Simulation summary

The reaction O-[C10H23Si]* + HfCp(NMe2)3 → O-Hf(C5H5)(NMe2)2* + [C10H23Si]NMe2 (HfCp(NMe2)3 = (cyclopentadienyl)tris(dimethylamido)hafnium) at a full inhibitor layer of (dimethylamino)dimethyl(octyl)silane (bound by SiMe2(nOct)(NMe2) + H* → SiC10H23* + C2H7N; 2.8 per nm²), less one molecule per cell, on a-SiO2 with an OH site density of 4.1 sites/nm² (1.45 nm² surface unit cell, gas-phase pressure of 10 Pa) was studied in transition-state theory on r2SCAN+rVV10 (remark: not checked against measurements; one patch of a glass that a learned potential made; the reference layer relaxed to a lower form; the slab has a lower form; with estimated vibrations), where its log10(r_net / s⁻¹) per site at 150 °C, competing reactions neglected equals -30.5, its log10(r_net / s⁻¹) per site at 250 °C, competing reactions neglected equals -25.8 and its log10(r_net / s⁻¹) per site at 350 °C, competing reactions neglected equals -22.6. Within r2SCAN+rVV10, tricarbonyl(trimethylenemethane)ruthenium adsorbed on a full inhibitor layer of phenol (bound by phenol → C6H5O* + ½ H2; 2.5 per nm²) on bare Ru(0001) surface (lateral cell area: 1.57 nm²) (remark: not checked against measurements) is found to have a non-dissociative adsorption energy (negative if bound) of -0.63 eV. Within transition-state theory on rev-vdW-DF2//r2SCAN+rVV10, the reaction Hf(MeCp)2Me2 → Hf(MeCp)Me2* + MeCp* (Hf(MeCp)2Me2 = dimethylbis(methylcyclopentadienyl)hafnium) on clean TiN(100) surface (1.78 nm² surface unit cell, gas-phase pressure of 10 Pa) (remark: this method missed its lab check on sticking probabilities; with estimated vibrations) is found to have a log10(k/s⁻¹) from the adsorbed state at 250 °C of -1.0. Within transition-state theory on r2SCAN+rVV10, the reaction MoCl5 → MoCl4* + Cl* at a full inhibitor layer of acetone (bound by acetone → C3H5O* + ½ H2; 4.7 per nm²) on bare W(110) surface (1.48 nm² surface unit cell, gas-phase pressure of 10 Pa) (remark: not checked against measurements; an unconfirmed saddle; each molecule is taken to wait as the bound ion; the adsorbed precursor is ionized, so this holds only at about one per cell; the inhibitors move aside, over an unknown barrier; with estimated vibrations) is found to have a log₁₀ of the Arrhenius prefactor for the surface reaction starting from the adsorbed state, in s⁻¹, at 400 °C of 11.4 and a log10(k/s⁻¹) from the adsorbed state at 400 °C of 7.4. Bis(cyclopentadienyl)dihydridomolybdenum adsorbed on a-HfO2 with an OH site density of 6.7 sites/nm² (lateral cell area: 1.19 nm²) was studied in transition-state theory on ωB97M-V//r2SCAN+rVV10 (remark: not checked against measurements; one patch of a glass that a learned potential made), where its Arrhenius activation energy of molecular desorption at 250 °C equals 1.43 eV, its log10[k_des,mol (s⁻¹)] at 150 °C equals 0.5, its log10[k_des,mol (s⁻¹)] at 250 °C equals 3.8, its log10[k_des,mol (s⁻¹)] at 350 °C equals 6.0 and its log10[k_des,mol (s⁻¹)] at 450 °C equals 7.5. Within HSE06-D3(BJ)//r2SCAN+rVV10, the reaction Ru(C6H6)(chd·H)* + H2 → Ru(chd·H)(H2)* + C6H6 (with the co-reactant's H-H bond parted) on amorphous Al2O3 with 7.2 OH per nm², carrying the product of O-H* + Ru(C6H6)(chd) → O-Ru(C6H6)(chd·H)* (1.11 nm² cell) (remark: not checked against measurements; one patch of a glass that a learned potential made; the slab has a lower form) is found to have a reaction energy including product desorption, relative to the separated reactants of 0.62 eV. Within transition-state theory on r2SCAN+rVV10, the reaction HfCl4 → HfCl3* + Cl* at a full inhibitor layer of 3-hexyne (bound by hexyne → C6H9* + ½ H2; 3.2 per nm²) on bare cubic TaN(100), distorted (1.54 nm² cell, gas at 10 Pa) (remark: not checked against measurements; from a constrained structure, not a true saddle; the ideal slab's distortion is peculiar to this cell; the inhibitors move aside, over an unknown barrier; with estimated vibrations) is found to have an E_a(from adsorbed state, 250 °C) in the Arrhenius rate law of 1.39 eV, a log₁₀ of the Arrhenius prefactor for the surface reaction starting from the adsorbed state, in s⁻¹, at 250 °C of 11.6, a log10(k/s⁻¹) from the adsorbed state at 250 °C of -1.8, a log10 of the rate constant of the reverse reaction in s⁻¹ at 250 °C of 7.5 and a log10 of the site-normalized forward reaction rate in s⁻¹ at 250 °C, treating the reaction as irreversible of -10.4. Within optB88-vdW//r2SCAN+rVV10, the reaction Cu(dmap)2 → Cu(dmap)* + dmap* (Cu(dmap)2 = bis(1-dimethylamino-2-propoxo)copper) on bare Cu(111) (1.48 nm² cell) (remark: not checked against measurements) is found to have a ΔE, separated reactants → adsorbed products, annealed surface of -2.79 eV. Trichloro(cyclopentadienyl)hafnium adsorbed on bare Co(0001) surface (lateral cell area: 0.84 nm²) was studied in rev-vdW-DF2//r2SCAN+rVV10 (remark: this method missed its lab check on desorption), where its non-dissociative adsorption energy (negative if bound) equals -1.74 eV. The reaction C8H18O3P* + H* → C8H18 + HO3P* at a full inhibitor layer of octylphosphonic acid (bound by OctPO3H2 + NH2* → PC8H18O3* + NH3; 4.3 per nm²) on amorphous Si3N4 surface with 4.3 NH2 nm⁻² and 4.3 NH nm⁻² (lateral cell area: 1.16 nm²) was studied in HSE06-D3(BJ)//r2SCAN+rVV10 (remark: r2SCAN+rVV10 missed its lab check on layers' densities and losses; its edge-sharing tetrahedra may be unusually reactive; one patch of a glass that a learned potential made; the slab has a lower form), where its E_a equals 3.06 eV. Within transition-state theory on r2SCAN+rVV10, the reaction Ru(EtCp)(dmpd) → C14H19Ru* + H* (by C-H scission; Ru(EtCp)(dmpd) = (2,4-dimethylpentadienyl)(ethylcyclopentadienyl)ruthenium) on bare Mo(110) surface (1.12 nm² surface unit cell, gas-phase pressure of 10 Pa) (remark: this method missed its lab check on sticking probabilities; a lower path may exist) is found to have a log10 of the rate constant of the reverse reaction in s⁻¹ at 250 °C of 2.2 and a log10 of the reactive uptake coefficient at 250 °C of 0.0. The reaction O-H* + Hf(NMe2)4 → O-Hf(NMe2)3* + HNMe2 (Hf(NMe2)4 = tetrakis(dimethylamido)hafnium) at a full inhibitor layer of aniline (bound by aniline + OH* → C6H6N* + H2O; 4.9 per nm²) on wurtzite-phase ZnO(0001) hydroxylated to a coverage of 5.6 bridge-bonded OH per nm² (1.44 nm² surface unit cell, gas-phase pressure of 10 Pa) was studied in transition-state theory on rev-vdW-DF2//r2SCAN+rVV10 (remark: not checked against measurements; from a constrained structure, not a true saddle; the polar slab has an unscreened field; with estimated vibrations), where its E_a(from adsorbed state, 250 °C) in the Arrhenius rate law equals 6.82 eV, its log10(k/s⁻¹) from the adsorbed state at 250 °C equals -58.1 and its log10 of the reactive uptake coefficient at 250 °C equals -72.6. Within RPBE//r2SCAN+rVV10, the reaction MoO2(acac)2 → MoO(acac)2* + O* (MoO2(acac)2 = bis(acetylacetonato)dioxomolybdenum) on bare Pt(111) surface (lateral cell area: 1.67 nm²) (remark: not checked against measurements; its electronic state is in doubt) is found to have a reaction energy from the separated reactants to the adsorbed products of 1.83 eV. Within transition-state theory on optB88-vdW//r2SCAN+rVV10, the reaction Ru(EtCp)2 → C14H17Ru* + H* (by C-H scission; Ru(EtCp)2 = bis(ethylcyclopentadienyl)ruthenium) at a full inhibitor layer of aniline (bound by aniline → C6H6N* + H*; 2.7 per nm²), less one molecule per cell, on bare NiSi(010) surface, indexed in Pnma with b as the shortest axis (1.13 nm² surface unit cell, gas-phase pressure of 10 Pa) (remark: not checked against measurements; crowded by its periodic images; the slab has a lower form; with estimated vibrations) is found to have a log10(k/s⁻¹) from the adsorbed state at 250 °C of 0.8. Tricarbonyl(2,3-dimethylbutadiene)ruthenium adsorbed on hydroxylated rutile SnO2(110), with 4.7 terminal OH and 4.7 bridging OH per nm² (1.29 nm² cell, gas at 10 Pa) was studied in transition-state theory on HSE06-D3(BJ)//r2SCAN+rVV10 (remark: not checked against measurements; sensitive to the slab's thickness), where its log10(equilibrium coverage) of the molecularly adsorbed species at 250 °C, as a fraction of sites and with reactions neglected equals -7.7. The reaction MoO2(acac)* + H2 → MoHO(OH)(acac)* on amorphous TiO2 with 4.1 OH per nm², carrying the product of O-H* + MoO2(acac)2 → O-MoO2(acac)* + Hacac (1.46 nm² cell) was studied in ωB97M-V//r2SCAN+rVV10 (remark: not checked against measurements; one patch of a glass that a learned potential made; the precursor's own reaction is doubtful), where its transition-state energy relative to the adsorbed state equals 2.20 eV, its transition-state energy referenced to the reactants at infinite separation equals 2.06 eV and its ΔE, separated reactants → adsorbed products, annealed surface equals 0.71 eV.